- amorphous HfO2 film surface with an areal OH density of 6.7/nm², reaction O-H* + SiMe2(nBu)(NMe2) → O-SiMe2(nBu)* + HNMe2 (SiMe2(nBu)(NMe2) = butyl(dimethylamino)dimethylsilane), supercell area of 1.19 nm²: r²SCAN+rVV10 (remark: not checked against measurements; one patch of a glass that a learned potential made) adsorbed-product state energy with respect to the isolated reactants -2.01 eV, ΔE_r for non-interacting reactants going to non-interacting products -1.16 eV, by-product desorption energy 0.85 eV
- bare Ru(0001), reaction [C5H14NSi]* + RuCpEt(CO)2 → Et* + [C5H14NSi]Ru(C5H5)(CO)2* (RuCpEt(CO)2 = dicarbonyl(cyclopentadienyl)(ethyl)ruthenium) at a full inhibitor layer of (dimethylamino)trimethylsilane (bound by SiMe3(NMe2) → SiC5H14N* + ½ H2; 1.9 per nm²), 1.57 nm² cell: r²SCAN+rVV10 (remark: not checked against measurements; from a constrained structure, not a true saddle) energy of the transition state with respect to the separated reactants 2.83 eV, barrier height measured from the adsorbed state 3.41 eV